DFT results

Formula & Case & Method & Remark & Result \\
\hline
bare (0001) face of ruthenium & reaction HfCp(NMe2)3 → Hf(C5H5)(NMe2)2* + NMe2* (HfCp(NMe2)3 = (cyclopentadienyl)tris(dimethylamido)hafnium) at a full inhibitor layer of 3-hexyne (bound by hexyne → C6H9* + ½ H2; 3.2 per nm²), in-plane cell area 1.57 nm², pressure of the gas 10 Pa & transition-state theory on rev-vdW-DF2//r²SCAN+rVV10 & not checked against measurements; from a constrained structure, not a true saddle; the final products' energy is unknown; the inhibitors move aside, over an unknown barrier; with estimated vibrations & log10 of net reaction events per site per second at 150 °C, disregarding competing reactions -42.6; log10 of net reaction events per site per second at 250 °C, disregarding competing reactions -35.8; log10 of net reaction events per site per second at 350 °C, disregarding competing reactions -31.1 \\
methylated amorphous SiO2 (a model of SiOCH), with 2.8 Si-CH3 and 1.4 OH per nm² & reaction O-H* + SiPh(OMe)3 → O-SiPh(OMe)2* + MeOH (SiPh(OMe)3 = trimethoxy(phenyl)silane), 1.45 nm² cell, gas at 10 Pa & transition-state theory on optB88-vdW//r²SCAN+rVV10 & r2SCAN+rVV10 missed its lab check on sticking probabilities; one patch of a glass that a learned potential made; the slab may have a lower form & log10 of net reaction events per site per second at 150 °C, disregarding competing reactions -4.5; log10 of net reaction events per site per second at 250 °C, disregarding competing reactions -4.1; log10 of net reaction events per site per second at 350 °C, disregarding competing reactions -4.1; log10 of net reaction events per site per second at 450 °C, disregarding competing reactions -4.1 \\
bare (110) face of tungsten & reaction [C2H5O]* + Ru(EtCp)2 → EtCp* + [C2H5O]Ru(EtCp) (Ru(EtCp)2 = bis(ethylcyclopentadienyl)ruthenium) at a full inhibitor layer of ethanol (bound by EtOH → C2H5O* + ½ H2; 6.7 per nm²), in-plane cell area 1.48 nm², pressure of the gas 10 Pa & transition-state theory on rev-vdW-DF2//r²SCAN+rVV10 & not checked against measurements; an inhibitor lifts off the surface, over an unknown barrier; from a constrained structure, not a true saddle; the final products' energy is unknown; with estimated vibrations & log10 of net reaction events per site per second at 150 °C, disregarding competing reactions -57.0; log10 of net reaction events per site per second at 250 °C, disregarding competing reactions -46.5; log10 of net reaction events per site per second at 350 °C, disregarding competing reactions -39.3 \\
pristine TiN(100) & reaction Ru(chd)(CO)3 → Ru(chd)(CO)2* + CO* (Ru(chd)(CO)3 = tricarbonyl(1,3-cyclohexadiene)ruthenium) at a full inhibitor layer of butylphosphonic acid (bound by BuPO3H2 → PC4H10O3* + ½ H2; 5.6 per nm²), less one molecule per cell,, in-plane cell area 1.78 nm², pressure of the gas 10 Pa & transition-state theory on rev-vdW-DF2//r²SCAN+rVV10 & not checked against measurements; from a constrained structure, not a true saddle; the final products' energy is unknown; with estimated vibrations & log10 of net reaction events per site per second at 150 °C, disregarding competing reactions -54.4; log10 of net reaction events per site per second at 250 °C, disregarding competing reactions -44.5; log10 of net reaction events per site per second at 350 °C, disregarding competing reactions -37.8 \\
amorphous HfO$_2$ with 6.7 OH per 100 Å² of surface & reaction MoCl5 → MoCl4* + Cl* at a full inhibitor layer of aniline (bound by aniline + OH* → C6H6N* + H2O; 4.2 per nm²), in-plane cell area 1.19 nm², pressure of the gas 10 Pa & transition-state theory on rev-vdW-DF2//r²SCAN+rVV10 & not checked against measurements; a surface atom is drawn up, over an unknown barrier; an unconfirmed saddle; one patch of a glass that a learned potential made; the adsorbed precursor is ionized, so this holds only at about one per cell; the product can fall back, so it assumes a further step that takes 1 s; with estimated vibrations & log10 of net reaction events per site per second at 250 °C, disregarding competing reactions -17.9; log10 of net reaction events per site per second at 400 °C, disregarding competing reactions -17.0; log10 of net reaction events per site per second at 550 °C, disregarding competing reactions -16.4 \\
amorphous Al$_2$O$_3$ with 7.2 OH per 100 Å² of surface & reaction [CH3S]* + MoCl5 → Cl* + [CH3S]MoCl4 at a full inhibitor layer of methanethiol (bound by MeSH + OH* → CH3S* + H2O; 4.5 per nm²), in-plane cell area 1.11 nm², pressure of the gas 10 Pa & transition-state theory on rev-vdW-DF2//r²SCAN+rVV10 & not checked against measurements; from a constrained structure, not a true saddle; one patch of a glass that a learned potential made; the adsorbed product is only the whole precursor, with a bridging ligand; the products lie above the transition state; the slab has a lower form; with estimated vibrations & log10 of net reaction events per site per second at 250 °C, disregarding competing reactions 4.1; log10 of net reaction events per site per second at 400 °C, disregarding competing reactions 4.1; log10 of net reaction events per site per second at 550 °C, disregarding competing reactions 3.7 \\
amorphous Si3N4 with 4.3 NH2 and 4.3 NH per nm² & reaction N-H* + HfI4 → N-HfI3* + HI, 1.16 nm² cell, gas at 10 Pa & transition-state theory on rev-vdW-DF2//r²SCAN+rVV10 & this method missed its lab check on sticking probabilities; includes a surface proton's move; its edge-sharing tetrahedra may be unusually reactive; one patch of a glass that a learned potential made; other bonds change too; the adsorbed by-product has given its proton to another atom; the slab has a lower form & log10 of net reaction events per site per second at 150 °C, disregarding competing reactions 0.8; log10 of net reaction events per site per second at 250 °C, disregarding competing reactions 2.8; log10 of net reaction events per site per second at 350 °C, disregarding competing reactions 3.7; log10 of net reaction events per site per second at 450 °C, disregarding competing reactions 3.7 \\